Simulation summary

Mn2O(PO4) (space group P-1)
functional: r2SCAN+U
mean Bader atomic volume of manganese: 10.5 Å3
mean Bader atomic volume of phosphorus: 2.8 Å3
mean Bader atomic volume of oxygen: 14.2 Å3

orthorhombic intermetallic Mg₆Ni₅ (space group Immm)
functional: r2SCAN
interband contribution to ε2 at 3 eV: 18
interband contribution to ε2 at 5 eV: 3.2

PrYNBr3 (space group C2/m)
functional: r2SCAN+rVV10
electron band mass: 1.50 m0

Sc4Co2Ga5 (space group P2/m)
functional: r2SCAN
mean Bader atomic volume of scandium: 11.3 Å3
mean Bader atomic volume of cobalt: 17.4 Å3
mean Bader atomic volume of gallium: 21.8 Å3

monoclinic MnTiS₄ (manganese titanium sulfide) (space group C2/m)
functional: r2SCAN+rVV10 shifted to the HSE06 gap
nb(589 nm): 3.69
RI at 589 nm (31° from the c axis): 3.57
refractive index at 589 nm in a direction 57° from the a axis: 3.95

monoclinic intermetallic Sr₅Al₄ (space group C2/m)
functional: r2SCAN
plasma frequency: 2.04 eV
r.m.s. Fermi speed: 2.90 ×10⁵ m/s
figure of merit ρ0λ: 36.8 ×10⁻¹⁶ Ω m²
min. plasma freq.: 1.67 eV
largest principal plasma frequency: 2.51 eV
resistivity–mean free path product along the best axis: 25.0 ×10⁻¹⁶ Ω m²

orthorhombic Pr₂US₅ (praseodymium uranium sulfide) (space group Pnma)
functional: r2SCAN
electron band mass: 0.80 m0

Sr2Ge3O8 (space group P21/c)
functional: r2SCAN
hole mass 23° off [101]: 11 m0

monoclinic intermetallic AgAuSn₄ (space group P2/m)
functional: r2SCAN
plasma frequency: 7.08 eV
r.m.s. Fermi speed: 10.6 ×10⁵ m/s
figure of merit ρ0λ: 11.0 ×10⁻¹⁶ Ω m²
min. plasma freq.: 6.61 eV
largest principal plasma frequency: 7.50 eV
resistivity–mean free path product along the best axis: 10.1 ×10⁻¹⁶ Ω m²

orthorhombic Tl₃Cu₂MgF₉ (thallium copper magnesium fluoride) (space group Pmm2)
functional: r2SCAN+U
NN Cu–F separation: 1.95 Å
NN Mg–F separation: 2.01 Å
NN Tl–F separation: 2.80 Å

orthorhombic intermetallic Mg₆IrCu₅ (space group Cmmm)
functional: r2SCAN
mean Bader atomic volume of magnesium: 5.6 Å3
mean Bader atomic volume of iridium: 32.0 Å3
mean Bader atomic volume of copper: 23.1 Å3

monoclinic NdSbO₄ (space group P2₁/c)
functional: r2SCAN shifted to the HSE06 gap
refractive index at 589 nm in a direction 15° from the a axis: 1.97
RI at 589 nm (25° from the c axis): 2.01
nb(589 nm): 2.02